Within DFT (r2SCAN), Rh<sub>2</sub>HfIn (I4/mmm, tetragonal) is found to have an Im ε<sub>inter</sub> at ħω = 3 eV of 14 and an Im ε<sub>inter</sub> at ħω = 5 eV of 12.